Computed values

With harmonic transition-state theory on optB88-vdW//rev-vdW-DF2, we obtain for CH₃OH* dissociation into CH₂OH* + H* on the Ir(111) surface at an acac coverage of 1.9 nm⁻² (1.61 nm² cell, acac: acetylacetonate) (remark: the same calculation in rev-vdW-DF2 missed its lab check on clean surfaces' barriers) a base-10 logarithm of the forward reaction rate constant in s⁻¹ at 200 °C of 6.7, a base-10 logarithm of the forward reaction rate constant in s⁻¹ at 300 °C of 7.9, a base-10 logarithm of the forward reaction rate constant in s⁻¹ at 400 °C of 8.7 and a log10 of the reverse rate coefficient in s⁻¹ per surface site at 300 °C, for unit coverages of the reacting species of 6.7.
With DD-PBE0 on HSE06 geometries, we obtain for silicon-site phosphorus next to oxygen-site fluorine in zircon (ZrSiO₄) (charge +1, spin 1/2, about Cs symmetry, nucleus: Si with 4 O at 1.63 to 1.65 Å, 2.72 Å from the atom with the most spin) (remark: this charge is never the stable one; the isotropic part lacks core polarization) an A_iso(²⁹Si) of 16.6 MHz and a ²⁹Si anisotropic HFCC A_aniso (A∥ = A_iso + 2A_aniso) of -0.98 MHz.
With RPBE-D3//r2SCAN+rVV10, we obtain for AlMe2(OiPr) adsorbed on GaN(0001), with NH2 on three in four of the top Ga atoms and NH3 on the rest (coverage 0.95 per nm², intact) (remark: not checked against measurements; the slab has an unscreened polarization field; counts from the monomer, though the vapour can be largely dimers) an adsorption energy E_ads (negative = exothermic) of -1.28 eV.
Calculations on an O atom (bonded to 1 In, 2 Ga and 1 Zn; 2.47 Å from the defect) at interstitial H (charge +1; as a hydroxyl; nearest metals Zn at 2.4 Å, Ga at 2.4 Å, In at 2.4 Å, Zn at 2.6 Å and In at 2.7 Å) in In-Ga-Zn oxide (amorphous, 2:1:3 metal atomic ratio) with DFT (r2SCAN) (remark: such values missed their lab check; a learned potential made the glass; includes a lasting rearrangement of the glass) yield a ¹⁷O quadrupole coupling constant (C_Q) of -3.43 MHz and an electric field gradient asymmetry parameter of 0.63.
With rev-vdW-DF2 with HSE06 band edges, we obtain for interstitial K in zinc-blende CdTe (F-43m) (with the pure elements as reservoirs) (remark: a lower state may be missing; not checked against measurements) a defect formation energy at mid-gap of -0.59 eV and a most stable charge state with the Fermi level at midgap of 1 e.
With LAK on r2SCAN geometries, we obtain for a Ga atom (neighbours O at 1.83, 1.88 and 1.90 Å; H at 1.56 Å; nearest metal Zn at 3.03 Å; 1.56 Å from the defect) at interstitial H (charge -1; as H on metal; nearest metals Ga at 1.6 Å, Zn at 2.1 Å, Ga at 2.9 Å, Zn at 3.0 Å and Zn at 3.3 Å) in a-GaZnO (Ga:Zn = 1:1) (remark: such values missed their lab check; a learned potential made the glass; usually not the lowest form at this charge) a gallium-71 quadrupolar coupling C_Q of -20.7 MHz and an electric field gradient asymmetry parameter of 0.38.
Calculations on H diffusion away from the bulk at the Al-terminated NiAl(100) surface (weakest-bound adatom at 10.6 H/nm² coverage (7 per cell), other adatoms staying on the surface, most stable site within 2.15 Å below the surface → most stable surface site, tunneling neglected) with r2SCAN+rVV10 + harmonic transition-state theory on rescaled rev-vdW-DF2 geometries and vibrations (remark: not checked against measurements) yield a log10 of the rate coefficient in 1/s at 200 °C of 12.1, a log10 of the rate coefficient in 1/s at 300 °C of 12.3 and a log10 of the rate coefficient in 1/s at 400 °C of 12.5.
With DFT (r2SCAN), we obtain for the nitrogen interstitial next to hafnium-site zirconium in m-HfO₂ (charge -1, on the O site with 3 Hf at 2.04 to 2.14 Å, atom: O with 1 N at 1.51 Å, 2 Hf at 2.10 to 2.30 Å and 1 Zr at 2.19 Å, 1.5 Å from the defect) an O Bader charge q (ground state) of -0.91 e and a Δq_Bader(O) relative to the pristine bulk of 0.38 e.
Calculations on an ordered monolayer of the alcohol C4H10O (R-OH → RO* + H*, R = butyl, H* on a surface anion) on bare rutile TiO2(110) (3.49 molecules per nm², 2 per cell) with rev-vdW-DF2 (remark: this kind of calculation missed its lab check; sensitive to the slab's thickness; such tilts were far too large; protons moved, so the layer isn't quite the equation's product) yield an average cant angle of the tails, measured from the surface normal of 63.5 deg.
With rev-vdW-DF2//r2SCAN+rVV10, we obtain for the reaction Si-H* + AlCl3 → Si-Cl* + AlHCl2 (ligand's swap with surface hydrogen) on dimerized silicon (100)-(2×1) with one Si–H bond per dimer atom (periodic cell with a 1.18 nm² cross section) (remark: not checked against measurements) an adsorption energy E_ads of the reactant (negative = exothermic) of -0.74 eV, a ΔE_rxn (separated reactants → separated products) of 0.48 eV, a pre-desorption reaction energy E_rxn (vs. separated reactants) of -0.30 eV and an energy cost of releasing the product molecule from the surface into the gas phase of 0.78 eV.
With DFT (r2SCAN), we obtain for a single B atom inserted into amorphous W₂N (in one cell, at the most stable site, with nearby atoms W 2.23, W 2.23, W 2.24, W 2.25, W 2.29, W 2.36, W 2.53 Å away, without zero-point energy) (remark: not checked against measurements; a learned potential made the glass) a lowest-energy-site solution energy per atom vs. α-rhombohedral B of -2.11 eV.
With hybrid DFT (HSE06), we obtain for interstitial C near the polar-face SiO₂/4H-SiC interfaces, model 3 (0.9 Å into the amorphous SiO2 from interface 1, the Si face, (0001), of 4H-SiC against SiO2, bonded to 1 C + 1 H at charge +2, bonded to 1 C + 1 H + 1 Si at charge -2) (remark: one site in one model; one charge is only metastable; the defect moves or rebonds away from this site; this method missed its lab check) a vertical (-2 → -1) level relative to the valence band maximum of 4H-SiC of 3.38 eV, an E_relax after vertical transition (-2 → -1) of 0.44 eV and a 1D configuration coordinate offset ΔQ, charge states -1/-2 of 1.4 amu^½ Å.
Calculations on the dissociation of adsorbed HI into adsorbed H and I on Mo(110) with 2.7 preadsorbed CH₂CHCH₂ per nm² (simulation cell of 1.12 nm² in the surface plane) with r2SCAN+rVV10//rev-vdW-DF2 (remark: the same calculation in rev-vdW-DF2 missed its lab check on clean surfaces' barriers) yield an activation energy (Ea) relative to the adsorbed reactant state of 0.37 eV and a reverse barrier referenced to the products adsorbed separately of 3.04 eV.
With hybrid DFT (HSE06), we obtain for a Zn vacancy near the interface of amorphous Al2O3 on ZnO(11-20) (2.3 Å into the ZnO from interface 1) (remark: one site in one model; the defect moves or rebonds away from this site; this method missed its lab check) an Et − Ev (+2/+1), ZnO of 0.66 eV.
Calculations on S migration by the interstitial mechanism in Mo3Si (Pm-3n) with RPBE + harmonic transition-state theory on rescaled r2SCAN geometries and vibrations (remark: not checked against measurements; most of the impurity would be trapped at vacancies, so a measured diffusivity would be lower) yield a common logarithm of the diffusion constant in m² s⁻¹ at 100 °C of -11.5, a common logarithm of the diffusion constant in m² s⁻¹ at 400 °C of -9.3, a common logarithm of the diffusion constant in m² s⁻¹ at 800 °C of -8.3, an apparent activation energy of the diffusion coefficient at 400 °C of 0.36 eV and a base-10 logarithm of the Arrhenius prefactor for diffusion in m²/s at 400 °C of -6.6.
Calculations on solid Lu(C14H26NO2)3 (C14H26NO2 has SMILES COCCN=C(C=C([O-])C(C)(C)C)C(C)(C)C) (molecular solid, space group: P21/c, formula units per primitive cell: 4, packing: hypothetical, from the Er analog) with rev-vdW-DF2 (remark: this method missed its lab check on differences between like compounds; this functional's sublimation energies depend on the pseudopotentials) yield a ΔE_sub (static, no vibrations) of 190.4 kJ/mol, an enthalpy of sublimation at 298 K, estimated as the static sublimation energy minus 2RT of 185.4 kJ/mol, an energy cost of breaking up the lattice into free molecules without geometry relaxation of 200.3 kJ/mol and a negative of the intramolecular strain energy in the crystal of -9.9 kJ/mol.
Calculations on an O atom (of a hydroxyl; neighbours Ga at 1.89 Å (which has 4 O), Zn at 2.03 Å (4 O); H at 0.969 Å; 0.97 Å from the defect) at interstitial H (charge -1; as a hydroxyl; nearest metals Ga at 2.5 Å, Zn at 2.6 Å, Ga at 2.7 Å, Zn at 2.7 Å and Zn at 2.7 Å) in amorphous Ga-Zn oxide (Ga:Zn = 1:2) with LAK on r2SCAN geometries (remark: such values missed their lab check; a learned potential made the glass; metals trap two of the electrons, and in HSE06 such forms are almost never as stable as charge +1; the sign means little, as η is near 1) yield a ¹⁷O quadrupole coupling constant (C_Q) of -6.76 MHz and an electric field gradient asymmetry parameter of 0.83.
With TASK, we obtain for an O vacancy with added H near the interface of orthorhombic Hf0.5Zr0.5O2(100) on amorphous SiO2 (5.7 Å into the amorphous SiO2 from interface 1) (remark: one site in one model; a metastable level in HSE06; the passivant doesn't stay bonded at the defect; includes a wider rearrangement of the stack; its depth differs with its charge; the same calculation in HSE06 missed its lab check) a (+3/+2) charge transition level above the VBM of orthorhombic Hf₀.₅Zr₀.₅O₂ of 3.40 eV.
With a mean-field microkinetic model on optB88-vdW//rev-vdW-DF2 (worse than guessing on published processes), we obtain for thermal atomic layer deposition of ZrAl₃ on the Al-terminated (110) surface of D0₂₃ ZrAl₃ using sequential ZrBr₄, AlCl₃ and H₂ pulses (doses: 10 Pa for 2 s then 100 Pa for 10 s then 100 Pa for 10 s, with 5 s purges) (remark: this model missed its lab check; etching; that may be false, as this functional puts deposition too far uphill; the amount may depend on the film's assumed reach) a net Al growth per cycle at 300 °C of -2.6 atoms/nm², a net Zr growth per cycle at 300 °C of -0.88 atoms/nm², a net Al growth per cycle at 400 °C of -11 atoms/nm² and a net Zr growth per cycle at 400 °C of -3.8 atoms/nm².
With DD-PBE0 on HSE06 geometries, we obtain for a nitrogen vacancy defect next to aluminum-site yttrium in AlN (charge -1, spin 1, about Cs symmetry, nucleus: Al with 3 N at 1.90 to 1.95 Å, 2.91 Å from the atom with the most spin, mean of 2 alike) (remark: the ground state is unsure) a quadrupole coupling constant CQ(²⁷Al) of -4.30 MHz and a N↑ − N↓ in the atom's Voronoi cell of 0.269 electrons.
Calculations on an O atom (bonded to 4 In; 3.58 Å from the defect) at interstitial H (charge +1; as a hydroxyl; nearest metals In at 2.6 Å, In at 2.7 Å, In at 2.7 Å, In at 2.9 Å and In at 2.9 Å) in amorphous In₂O₃ with DFT (r2SCAN) (remark: not checked against measurements; a learned potential made the glass; without the cell's charged background, about 0.2 eV higher per unit of positive charge; with the core hole its sign may differ) yield an initial-state oxygen 1s core-electron binding energy minus its mean value in the film without defects of 0.45 eV and an O 1s binding energy shift in the initial-state approximation, relative to the same atom without the defect of 0.09 eV.
Calculations on a C atom (in C4O4W; bonded to O and W, and to 2 W of the surface) of the adsorbed product of the step W(CO)5* → W(CO)4* + CO* (earlier: W(CO)6 dissociates at its bond to CO) on uncovered (110) face of tungsten (areal coverage of 0.88 per square nanometer) with RPBE ΔSCF on r2SCAN+rVV10 geometries (remark: its lab check passed, but had no case like this; the product may have lower forms) yield a C 1s binding energy (referenced to the Fermi level, calibrated to one measured line) of 284.47 eV.
With binary-encounter-Bethe (BEB) theory on G0W0 levels//ωB97X-D3(BJ), we obtain for gaseous B(allyl)Cl2 (name: (allyl)dichloroborane) (remark: not checked against measurements) a total electron-impact ionization cross section Q_ion(100 eV) of 15.7 Å², a total electron-impact ionization cross section Q_ion(200 eV) of 12.2 Å², a total electron-impact ionization cross section Q_ion(500 eV) of 7.02 Å² and a total electron-impact ionization cross section Q_ion(1000 eV) of 4.22 Å².
With r2SCAN with HSE06 band edges, we obtain for aluminum-site tantalum in ordered In₀.₂₅Al₀.₇₅As (P4̄3m, #215) (alloy with ordered site occupancies) (remark: spin-orbit coupling matters here, and is left out; less sure for a partly filled d or f shell) a transition level ε(2+/+) measured from the VBM of 0.49 eV, a transition level ε(2+/+) measured down from the CBM of 1.66 eV, a transition level ε(+/0) measured from the VBM of 1.06 eV and a transition level ε(+/0) measured down from the CBM of 1.09 eV.